{"compound": "NiPtO3", "space_group": "P-1", "method": "r2SCAN+U", "remark": "the magnetic order is undecided", "net magnetic moment [μB per atom]": 0.40}
{"compound": "Ag4Hg4V3O12(AsO4)", "space_group": "Pm", "method": "r2SCAN meta-GGA", "net magnetic moment [μB per atom]": 0.00}
{"compound": "Mn8Pd15Ge8H", "space_group": "F-43m", "method": "r2SCAN meta-GGA", "net magnetic moment [μB per atom]": 1.06}
{"compound": "Zn2RhO4", "space_group": "Imma", "method": "r2SCAN meta-GGA", "remark": "the magnetic order is undecided", "net magnetic moment [μB per atom]": 0.14}
{"compound": "Al2W3N6", "space_group": "Cm", "method": "r2SCAN meta-GGA", "net magnetic moment [μB per atom]": 0.00}
{"compound": "CsHf4Ti2Si10Te2", "space_group": "Pmm2", "method": "r2SCAN+rVV10", "net magnetic moment [μB per atom]": 0.00}
{"compound": "La8Ru2Bi7", "space_group": "R-3m", "method": "r2SCAN meta-GGA", "net magnetic moment [μB per atom]": 0.00}
{"compound": "Lu5Sb2Te2", "space_group": "I4/mmm", "method": "r2SCAN+rVV10", "net magnetic moment [μB per atom]": 0.00}
{"compound": "Ca3ZnGe3", "space_group": "C2/m", "method": "r2SCAN meta-GGA", "net magnetic moment [μB per atom]": 0.00}
{"compound": "Mg32CrV7O40", "space_group": "P4/m", "method": "r2SCAN+U", "remark": "the magnetic order is undecided", "net magnetic moment [μB per atom]": 0.01}
{"compound": "EuZn7Ni8(CN)32", "space_group": "I-42m", "method": "r2SCAN meta-GGA", "remark": "the magnetic order is undecided", "net magnetic moment [μB per atom]": 0.09}
{"compound": "LuIn(BO3)2", "space_group": "R-3", "method": "r2SCAN meta-GGA", "net magnetic moment [μB per atom]": 0.00}
{"compound": "NaLa3O5", "space_group": "R-3m", "method": "r2SCAN meta-GGA", "net magnetic moment [μB per atom]": 0.00}
{"compound": "NaCu2Ga3", "space_group": "P4/nmm", "method": "r2SCAN+rVV10", "net magnetic moment [μB per atom]": 0.00}
{"compound": "Zr3TaPb2C3", "space_group": "P3m1", "method": "r2SCAN meta-GGA", "net magnetic moment [μB per atom]": 0.00}
{"compound": "Nb3Ag", "space_group": "C2/m", "method": "r2SCAN meta-GGA", "net magnetic moment [μB per atom]": 0.00}
{"compound": "RbAgIn2O4", "space_group": "P6_3/mmc", "method": "r2SCAN meta-GGA", "net magnetic moment [μB per atom]": 0.00}
{"compound": "Ni2Pt8Cu3Zn2Al", "space_group": "P4/mmm", "method": "r2SCAN meta-GGA", "net magnetic moment [μB per atom]": 0.00}
{"compound": "HfTaWC3", "space_group": "P63mc", "method": "r2SCAN meta-GGA", "net magnetic moment [μB per atom]": 0.00}
{"compound": "γ-CaP2O6", "space_group": "Cc", "method": "r2SCAN meta-GGA", "net magnetic moment [μB per atom]": 0.00}
{"compound": "ZrCu4Cd", "space_group": "F-43m", "method": "r2SCAN meta-GGA", "net magnetic moment [μB per atom]": 0.00}
{"compound": "MgNiO2", "space_group": "C2/m", "method": "r2SCAN+U", "net magnetic moment [μB per atom]": 0.00}
{"compound": "NiSi5P4", "space_group": "I-4", "method": "r2SCAN+rVV10", "net magnetic moment [μB per atom]": 0.00}
{"compound": "AlGeTe", "space_group": "P6_3mc", "method": "vdW-DF3-opt2", "net magnetic moment [μB per atom]": 0.00}
{"compound": "Mo5Al13", "space_group": "C2/m", "method": "r2SCAN meta-GGA", "remark": "the magnetic order is undecided", "net magnetic moment [μB per atom]": 0.04}
{"compound": "Hf3Sn2B3", "space_group": "P-6m2", "method": "r2SCAN meta-GGA", "net magnetic moment [μB per atom]": 0.00}
{"compound": "GeSb2O6", "space_group": "P312", "method": "r2SCAN+rVV10", "net magnetic moment [μB per atom]": 0.00}
{"compound": "LaTe3", "space_group": "P21/m", "method": "vdW-DF-cx", "net magnetic moment [μB per atom]": 0.00}
{"compound": "Sc4Te4Se", "space_group": "C2/m", "method": "r2SCAN+rVV10", "net magnetic moment [μB per atom]": 0.00}
{"compound": "PbBi25MnThTe7Se11S3", "space_group": "P1", "method": "r2SCAN+rVV10", "remark": "the magnetic order is undecided", "net magnetic moment [μB per atom]": 0.10}
{"compound": "NaSrSb", "space_group": "P-62m", "method": "r2SCAN meta-GGA", "net magnetic moment [μB per atom]": 0.00}
{"compound": "Sb18IF53", "space_group": "P1", "method": "optB86b-vdW", "net magnetic moment [μB per atom]": 0.00}